[MACE-MPA-0 (machine-learned potential)] Zr2HfCN2 (I4/mmm, tetragonal): shear modulus (Hill average) = 167.2 GPa, Young's modulus (Hill average) = 414.6 GPa, elastic constant C11 = 492.8 GPa, elastic constant C12 = 190.3 GPa, elastic constant C13 = 127.1 GPa, elastic constant C33 = 516.8 GPa
[PET-OMAD-S (machine-learned potential)] ordered Rb0.25K0.75F (Pm-3m, cubic): shear modulus (Hill average) = 16.48 GPa, Young's modulus (Hill average) = 42.22 GPa, highest zone-centre vibration of the computed cell = 222.2 cm⁻¹, energy of mixing from KF and RbF in the Fm-3m structure = 10.27 meV/atom, Poisson's ratio (Hill average) = 0.281, longitudinal speed of sound in a polycrystal = 4.291 km/s